Calculated properties

V_Si near the Si3N4/Si(111) interface, 0.7 Å into the Si from interface 1, at a site bonded to 1 N + 3 Si / HSE06 (remark: one site in one model; shallow levels aren't counted; a nearby site is lower; a lower state of another sort isn't counted; the defect moves or rebonds away from this site; includes a wider rearrangement of the stack) / stable charge with the Fermi level at the VBM of Si: 2 e / stable charge with the Fermi level at the CBM of Si: -1 e
interstitial O near the interface of SiO2 on Si(111), 6.2 Å into the amorphous SiO2 from interface 1, bonded to 2 Si at charge 0, bonded to 2 Si at charge -2 / HSE06 (remark: one site in one model; shallow levels aren't counted; includes a wider rearrangement of the stack; the defect moves or rebonds away from this site; its depth differs with its charge) / stable charge with the Fermi level at the VBM of Si: 0.00 e / stable charge with the Fermi level at the CBM of Si: -2 e
chlorine–oxygen-vacancy complex in the vicinity of the Si(001)–Si4O5N2 interface, 0.3 Å deep in a-Si4O5N2, measured from interface 1 / TASK (remark: one site in one model; shallow levels aren't counted; the passivant doesn't stay bonded at the defect; its depth differs with its charge) / stable charge with the Fermi level at the VBM of Si: 1 e / stable charge with the Fermi level at the CBM of Si: -1 e
V_Si near the Si2N2O/Si(001) interface, 3.5 Å into the Si from interface 2, at a site bonded to 4 Si / r2SCAN (remark: one site in one model; shallow levels aren't counted; a nearby site is lower; a lower state of another sort isn't counted; includes a wider rearrangement of the stack; the carrier is trapped on other atoms nearby; its rebonding leaves an atom further out short of a bond) / stable charge with the Fermi level at the VBM of Si: 1 e / stable charge with the Fermi level at the CBM of Si: -2 e
O vacancy near the interfaces of ZrO2 over SiO2 on Si(001), 1.8 Å deep in a-ZrO2, measured from interface 3, the 2nd SiO2/ZrO2 interface, 3-fold Zr-coordinated site / HSE06 (remark: one site in one model; shallow levels aren't counted; a lower structure may be missing) / stable charge with the Fermi level at the VBM of Si: 2 e / stable charge with the Fermi level at the CBM of Si: 1 e